First-principles data

- SiHCH₃* dissociation to CH₃* + SiH* on Mo₅Si₃(110)-Si: harmonic transition-state theory on rev-vdW-DF2 (remark: this method missed its lab check on barriers) log10 of the forward rate constant in s⁻¹ (200 °C) -3.7, log10 of the forward rate constant in s⁻¹ (300 °C) -0.9, log10 of the forward rate constant in s⁻¹ (400 °C) 1.0, log10 of the backward rate constant in s⁻¹ (300 °C, per site at unit coverages) 1.4
- Rh(acac)(CO)₂(ads) → Rh(acac)(CO)(ads) + CO(ads) on Rh(111) at a precoverage of 11.4 Al nm⁻², 1.57 nm² cell, acac: acetylacetonate: harmonic transition-state theory on r2SCAN+rVV10//rev-vdW-DF2 (remark: the same calculation in rev-vdW-DF2 missed its lab check on clean surfaces' barriers; the surface itself rearranges; a bond is so stretched that an adsorbate may be little more than its pieces; it may split as it lands; the layer has a lower arrangement that the search missed; the search may have missed a lower arrangement of the layer; the slab's lower magnetic state isn't used; may be too fast, as any rise to the separated fragments isn't counted) log10 of the forward rate constant in s⁻¹ (200 °C) 6.0, log10 of the forward rate constant in s⁻¹ (300 °C) 7.2, log10 of the forward rate constant in s⁻¹ (400 °C) 8.0
- CH₃CHCH* → CH₂CHCH* + H* on the Ni/Si-terminated NiSi(010) surface (lattice parameters b < a < c): harmonic transition-state theory on rev-vdW-DF2 (remark: this method missed its lab check on barriers) log10 of the forward rate constant in s⁻¹ (200 °C) 4.2, log10 of the forward rate constant in s⁻¹ (300 °C) 5.6, log10 of the forward rate constant in s⁻¹ (400 °C) 6.6, log10 of the backward rate constant in s⁻¹ (300 °C, per site at unit coverages) 4.6
- H transfer to the surface (SiH₂Cl₂* → SiHCl₂* + H*) on the Si-terminated (112) slab of tetragonal WSi₂ with a preadsorbed O layer of 12.9 atoms nm⁻², 1.24 nm² surface supercell: harmonic transition-state theory on RPBE//rev-vdW-DF2 (remark: the surface itself rearranges; the barrier may be too high, as the path starts above the reactants' lowest state; the layer rearranges into a higher form than its reference, and a lower one may exist; may include a further rebuilding of the surface; the reactant is unbound in this method, so this means little) log10 of the forward rate constant in s⁻¹ (200 °C) -10.7, log10 of the forward rate constant in s⁻¹ (300 °C) -6.8, log10 of the forward rate constant in s⁻¹ (400 °C) -4.0
- the reaction Ta(CH3OH)(CH3O)3(NH2)* → Ta(CH3O)3(NH2)* + CH3OH* on N-terminated ε-TaN(10-11): harmonic transition-state theory on RPBE//rev-vdW-DF2 log10 of the forward rate constant in s⁻¹ (200 °C) 10.4, log10 of the forward rate constant in s⁻¹ (300 °C) 11.0, log10 of the forward rate constant in s⁻¹ (400 °C) 11.4, log10 of the backward rate constant in s⁻¹ (300 °C, per site at unit coverages) 1.1
- reaction H2* → 2 H* on Al-terminated RuAl(100) precovered with 7.4 CH3 per nm², 1.07 nm² surface supercell: harmonic transition-state theory on r2SCAN+rVV10//rev-vdW-DF2 (remark: the same calculation in rev-vdW-DF2 missed its lab check on clean surfaces' barriers; a stray imaginary mode, so a lower structure may lie near) log10 of the forward rate constant in s⁻¹ (200 °C) 0.0, log10 of the forward rate constant in s⁻¹ (300 °C) 1.6, log10 of the forward rate constant in s⁻¹ (400 °C) 2.7
- reaction Ir(C2H4)2(Cp)* → Ir(cyclo[CCHCHCHCH])(C2H4)2* + H* on Ir(211) precovered with 7.7 NH per nm², 1.82 nm² surface supercell: harmonic transition-state theory on optB88-vdW//rev-vdW-DF2 (remark: the same calculation in rev-vdW-DF2 missed its lab check on clean surfaces' barriers; an adsorbate's ring lies on the surface, and has nearly left its metal; may be too fast, as any rise to the separated fragments isn't counted) log10 of the forward rate constant in s⁻¹ (200 °C) 11.3, log10 of the forward rate constant in s⁻¹ (300 °C) 12.0, log10 of the forward rate constant in s⁻¹ (400 °C) 12.5
- reaction NiCp(NO)* → Ni(cyclo[CCHCHCHCH])(NO)* + H* on Al-terminated Ni2Al3(10-11): harmonic transition-state theory on optB88-vdW//rev-vdW-DF2 (remark: the same calculation in rev-vdW-DF2 missed its lab check on barriers; it probably has a faster way to split; only an estimate, as no saddle converged; further bonds break past the saddle) log10 of the forward rate constant in s⁻¹ (200 °C) 10.9, log10 of the forward rate constant in s⁻¹ (300 °C) 11.4, log10 of the forward rate constant in s⁻¹ (400 °C) 11.7, log10 of the backward rate constant in s⁻¹ (300 °C, per site at unit coverages) 9.7, log10 of the reaction probability per collision from the gas (300 °C) 0.0
- decomposition of adsorbed Ni(CH₃N(CH₂)CH₂CH₂N(CH₃)CH₃)Cl₂ to adsorbed NiCl₂ and CH₃N(CH₂)CH₂CH₂N(CH₃)CH₃ species on the Al/Ni-terminated (110) surface of NiAl: harmonic transition-state theory on r2SCAN+rVV10//rev-vdW-DF2 (remark: the same calculation in rev-vdW-DF2 missed its lab check on barriers) log10 of the forward rate constant in s⁻¹ (200 °C) 5.8, log10 of the forward rate constant in s⁻¹ (300 °C) 7.1, log10 of the forward rate constant in s⁻¹ (400 °C) 8.0, log10 of the backward rate constant in s⁻¹ (300 °C, per site at unit coverages) 8.0
- SiCl₃* → SiCl₂* + Cl* on Ru/Si-terminated RuSi(110) (CsCl-type) with 14.4 Si per nm² already adsorbed, 0.97 nm² surface supercell: harmonic transition-state theory on optB88-vdW//rev-vdW-DF2 (remark: the same calculation in rev-vdW-DF2 missed its lab check on clean surfaces' barriers) log10 of the forward rate constant in s⁻¹ (200 °C) 5.3, log10 of the forward rate constant in s⁻¹ (300 °C) 6.6, log10 of the forward rate constant in s⁻¹ (400 °C) 7.4
- the reaction CHCHCHCCH* + O* → CHCCHCHC* + OH* on Cu(111): harmonic transition-state theory on r2SCAN+rVV10//rev-vdW-DF2 (remark: the same calculation in rev-vdW-DF2 missed its lab check on barriers) log10 of the forward rate constant in s⁻¹ (200 °C, per site at unit coverages) 2.8, log10 of the forward rate constant in s⁻¹ (300 °C, per site at unit coverages) 4.6, log10 of the forward rate constant in s⁻¹ (400 °C, per site at unit coverages) 5.9, log10 of the backward rate constant in s⁻¹ (300 °C, per site at unit coverages) 3.6
- the reaction Ru(C2H5)Cp(CO)2* → Ru(CH3CH)Cp(CO)2* + H* on Ru(10-15) precovered with 8.9 NH per nm², 1.69 nm² cell: harmonic transition-state theory on RPBE//rev-vdW-DF2 (remark: may be too fast, as any rise to the separated fragments isn't counted; the reactant is unbound in this method, so this means little) log10 of the forward rate constant in s⁻¹ (200 °C) 10.3, log10 of the forward rate constant in s⁻¹ (300 °C) 10.8, log10 of the forward rate constant in s⁻¹ (400 °C) 11.1
- *CH₃CH₂I → *CH₃CHI + *H on N(CH₃)₂*-precovered Mo(110), 4.5 N(CH₃)₂* nm⁻², 1.12 nm² surface supercell: harmonic transition-state theory on rev-vdW-DF2 (remark: this method missed its lab check on clean surfaces' barriers; the program warned about an electronic state; the layer rearranges into a higher form than its reference, and a lower one may exist; may be too fast, as any rise to the separated fragments isn't counted; a reactant or product has no intact minimum; further bonds break past the saddle) log10 of the forward rate constant in s⁻¹ (200 °C) -6.9, log10 of the forward rate constant in s⁻¹ (300 °C) -3.7, log10 of the forward rate constant in s⁻¹ (400 °C) -1.4
- the reaction Si2Cl6* → 2 SiCl3* on Si-terminated CoSi2(111) precovered with 3.4 acac per nm², 1.49 nm² cell, acac: acetylacetonate: harmonic transition-state theory on rev-vdW-DF2 (remark: this method missed its lab check on clean surfaces' barriers; the surface itself rearranges; the layer rearranges into a lower form than its reference; the layer has a lower arrangement that the search missed; counts from the reactant's rearranged layer; the top may be too high, as its layer is in a higher form than the reactant's; the barrier may be too low, as DFT didn't follow the whole path; may be too fast, as any rise to the separated fragments isn't counted) log10 of the forward rate constant in s⁻¹ (200 °C) -1.4, log10 of the forward rate constant in s⁻¹ (300 °C) 1.3, log10 of the forward rate constant in s⁻¹ (400 °C) 3.2
- CH₃C(CH)NC(CH₂)NC(CH₂)CH₃* → CH₃C(CH)NC(CH₂)NC(CH₂)CH₂* + H* step on a η2-CuAl(001) slab with Al/Cu termination, Miller indices referred to axes b < c < a: harmonic transition-state theory on r2SCAN+rVV10//rev-vdW-DF2 (remark: the same calculation in rev-vdW-DF2 missed its lab check on barriers) log10 of the forward rate constant in s⁻¹ (200 °C) 2.5, log10 of the forward rate constant in s⁻¹ (300 °C) 4.2, log10 of the forward rate constant in s⁻¹ (400 °C) 5.4, log10 of the backward rate constant in s⁻¹ (300 °C, per site at unit coverages) 8.9
- dissociation of adsorbed cyclo[CH(SiH)CHCHCHCH] into adsorbed Cp and SiH on the Si-terminated HfSi(210) surface (lattice parameters b < c < a): harmonic transition-state theory on r2SCAN+rVV10//rev-vdW-DF2 (remark: the same calculation in rev-vdW-DF2 missed its lab check on barriers) log10 of the forward rate constant in s⁻¹ (200 °C) 6.1, log10 of the forward rate constant in s⁻¹ (300 °C) 7.4, log10 of the forward rate constant in s⁻¹ (400 °C) 8.3, log10 of the backward rate constant in s⁻¹ (300 °C, per site at unit coverages) 4.7
- reaction Ti(CH₃)Cl₃* → TiCl₃* + CH₃* on Si-terminated C54-TiSi₂(111) precovered with 10.3 Cl per nm², 1.36 nm² surface supercell: harmonic transition-state theory on r2SCAN+rVV10//rev-vdW-DF2 (remark: the same calculation in rev-vdW-DF2 missed its lab check on clean surfaces' barriers; the surface itself rearranges; the layer rearranges into a lower form than its reference; it may split as it lands; the layer has a lower arrangement that the search missed; counts from the reactant's rearranged layer; may include a further rebuilding of the surface; may be too fast, as any rise to the separated fragments isn't counted) log10 of the forward rate constant in s⁻¹ (200 °C) -1.0, log10 of the forward rate constant in s⁻¹ (300 °C) 1.3, log10 of the forward rate constant in s⁻¹ (400 °C) 2.8
- MoOCl₄* + H* → MoOCl₃* + HCl* step on Si-terminated Mo₃Si(110) bearing a H precoverage of 14.8 atoms per nm², 1.35 nm² surface supercell: harmonic transition-state theory on RPBE//rev-vdW-DF2 (remark: the layer rearranges into a higher form than its reference, and a lower one may exist; it may split as it lands; the barrier may be too high, as the path starts above the reactants' lowest state; the barrier may be too low, as DFT didn't follow the whole path; may be too fast, as any rise to the separated fragments isn't counted) log10 of the forward rate constant in s⁻¹ (200 °C, per site at unit coverages) -3.5, log10 of the forward rate constant in s⁻¹ (300 °C, per site at unit coverages) -0.5, log10 of the forward rate constant in s⁻¹ (400 °C, per site at unit coverages) 1.7
- decomposition of SiH₄* to SiH₃* + H* over silicon-terminated TaSi₂(101̄2) with preadsorbed bromine (7.9 atoms/nm²), 1.53 nm² surface supercell: harmonic transition-state theory on r2SCAN+rVV10//rev-vdW-DF2 (remark: the same calculation in rev-vdW-DF2 missed its lab check on clean surfaces' barriers; the surface itself rearranges; it may split as it lands; the layer has a lower arrangement that the search missed; the layer rearranges into a higher form than its reference, and a lower one may exist; may include a further rebuilding of the surface; getting through the layer probably has a higher barrier) log10 of the forward rate constant in s⁻¹ (200 °C) -2.3, log10 of the forward rate constant in s⁻¹ (300 °C) -0.2, log10 of the forward rate constant in s⁻¹ (400 °C) 1.3
- step CH₃NCH₂* → CH₃N* + CH₂* on the θ phase of CuAl₂, (101) facet, Al/Cu-terminated: harmonic transition-state theory on rev-vdW-DF2 (remark: this method missed its lab check on barriers) log10 of the forward rate constant in s⁻¹ (200 °C) -1.6, log10 of the forward rate constant in s⁻¹ (300 °C) 1.1, log10 of the forward rate constant in s⁻¹ (400 °C) 3.0, log10 of the backward rate constant in s⁻¹ (300 °C, per site at unit coverages) -2.0, log10 of the reaction probability per collision from the gas (300 °C) -3.6
- O* + HF* → F* + OH* on Pt(111): harmonic transition-state theory on rev-vdW-DF2 (remark: this method missed its lab check on barriers) log10 of the forward rate constant in s⁻¹ (200 °C, per site at unit coverages) 5.2, log10 of the forward rate constant in s⁻¹ (300 °C, per site at unit coverages) 6.3, log10 of the forward rate constant in s⁻¹ (400 °C, per site at unit coverages) 7.1
- Mo(OH)Cl₄_ads + H_ads → MoCl₄_ads + H₂O_ads on mixed Mo/Si-terminated tetragonal MoSi₂(110): harmonic transition-state theory on rev-vdW-DF2 (remark: this method missed its lab check on barriers; the saddle is only one stage's, and another may be higher; DFT didn't follow the whole path) log10 of the forward rate constant in s⁻¹ (200 °C, per site at unit coverages) 1.1, log10 of the forward rate constant in s⁻¹ (300 °C, per site at unit coverages) 3.2, log10 of the forward rate constant in s⁻¹ (400 °C, per site at unit coverages) 4.6, log10 of the backward rate constant in s⁻¹ (300 °C, per site at unit coverages) 3.9
- reaction SiH₂Cl₂* → SiHCl₂* + H* on Si-terminated IrSi(011) (axes b < a < c) precovered with 19.1 Ir per nm², 1.57 nm² surface supercell: harmonic transition-state theory on rev-vdW-DF2 (remark: this method missed its lab check on clean surfaces' barriers; the surface itself rearranges; it may split as it lands; the saddle is mainly another motion than the bond's breaking) log10 of the forward rate constant in s⁻¹ (200 °C) 11.3, log10 of the forward rate constant in s⁻¹ (300 °C) 11.5, log10 of the forward rate constant in s⁻¹ (400 °C) 11.6
- reaction Ni(CH2CHCH2)(Cp)* → Ni(CH2CHCH)(Cp)* + H* on Si-terminated NiSi2(111) precovered with 15.6 Ni per nm², 1.15 nm² surface supercell: harmonic transition-state theory on r2SCAN+rVV10//rev-vdW-DF2 (remark: the same calculation in rev-vdW-DF2 missed its lab check on clean surfaces' barriers; may be too fast, as any rise to the separated fragments isn't counted) log10 of the forward rate constant in s⁻¹ (200 °C) 2.9, log10 of the forward rate constant in s⁻¹ (300 °C) 4.6, log10 of the forward rate constant in s⁻¹ (400 °C) 5.9, log10 of the reaction probability per collision from the gas (300 °C) 0.0
- the reaction AlH(N(CH3)2)* → AlH* + N(CH3)2* on Al-terminated D023-ZrAl3(110): harmonic transition-state theory on r2SCAN+rVV10//rev-vdW-DF2 (remark: the same calculation in rev-vdW-DF2 missed its lab check on barriers) log10 of the forward rate constant in s⁻¹ (200 °C) 4.9, log10 of the forward rate constant in s⁻¹ (300 °C) 6.4, log10 of the forward rate constant in s⁻¹ (400 °C) 7.5, log10 of the backward rate constant in s⁻¹ (300 °C, per site at unit coverages) 5.0
- the reaction Ni(C2H5)Cl* → Ni(C2H4)Cl* + H* on Ni(111): harmonic transition-state theory on optB88-vdW//rev-vdW-DF2 (remark: the same calculation in rev-vdW-DF2 missed its lab check on barriers) log10 of the forward rate constant in s⁻¹ (200 °C) 6.4, log10 of the forward rate constant in s⁻¹ (300 °C) 7.5, log10 of the forward rate constant in s⁻¹ (400 °C) 8.2, log10 of the backward rate constant in s⁻¹ (300 °C, per site at unit coverages) 4.2
- decomposition of Al(CH₃)₂Cl* to Al(CH₃)₂* + Cl* over aluminum-terminated Al₃Ti(110) with preadsorbed iodine (6.4 atoms/nm²), 1.4 nm² surface supercell: harmonic transition-state theory on r2SCAN+rVV10//rev-vdW-DF2 (remark: the same calculation in rev-vdW-DF2 missed its lab check on clean surfaces' barriers; the surface itself rearranges; the layer rearranges into a lower form than its reference; an adsorbed state may be short-lived; the layer has a lower arrangement that the search missed; the saddle has no imaginary mode on a rigid slab; counts from the reactant's rearranged layer; the top may be too high, as its layer is in a higher form than the reactant's; may be too fast, as any rise to the separated fragments isn't counted) log10 of the forward rate constant in s⁻¹ (200 °C) 3.9, log10 of the forward rate constant in s⁻¹ (300 °C) 5.3, log10 of the forward rate constant in s⁻¹ (400 °C) 6.3
- reaction Hf(N(CH3)2)3(NH3)* → Hf(N(CH3)2)3(NH2)* + H* on Hf/N-terminated HfN(100): harmonic transition-state theory on optB88-vdW//rev-vdW-DF2 (remark: the same calculation in rev-vdW-DF2 missed its lab check on barriers; the barrier may be too low, as DFT didn't follow the whole path) log10 of the forward rate constant in s⁻¹ (200 °C) 9.9, log10 of the forward rate constant in s⁻¹ (300 °C) 10.3, log10 of the forward rate constant in s⁻¹ (400 °C) 10.5, log10 of the backward rate constant in s⁻¹ (300 °C, per site at unit coverages) -7.9
- reaction Sc(MeCp)3* → Sc(MeCp)2* + (MeCp)* on Al/Sc-terminated Al3Sc(111) precovered with 3.4 C2H5 per nm², 2.03 nm² surface supercell: harmonic transition-state theory on rev-vdW-DF2 (remark: this method missed its lab check on clean surfaces' barriers; the surface itself rearranges; the layer rearranges into a higher form than its reference, and a lower one may exist; the barrier may be too high, as the path starts above the reactants' lowest state; only an estimate, as no saddle converged; may be too fast, as any rise to the separated fragments isn't counted) log10 of the forward rate constant in s⁻¹ (200 °C) -1.8, log10 of the forward rate constant in s⁻¹ (300 °C) 0.6, log10 of the forward rate constant in s⁻¹ (400 °C) 2.4
- reaction Ni(CH2CHCH2)(Cp)* → Ni(Cp)* + CH2CHCH2* on Ni-terminated δ-Ni2Si(100) (axes b < a < c) precovered with 5.7 CH3 per nm², 1.05 nm² surface supercell: harmonic transition-state theory on r2SCAN+rVV10//rev-vdW-DF2 (remark: the same calculation in rev-vdW-DF2 missed its lab check on clean surfaces' barriers; the layer rearranges into a higher form than its reference, and a lower one may exist; may be too fast, as any rise to the separated fragments isn't counted) log10 of the forward rate constant in s⁻¹ (200 °C) -3.1, log10 of the forward rate constant in s⁻¹ (300 °C) -0.4, log10 of the forward rate constant in s⁻¹ (400 °C) 1.5, log10 of the reaction probability per collision from the gas (300 °C, if the layer doesn't block it) -11.4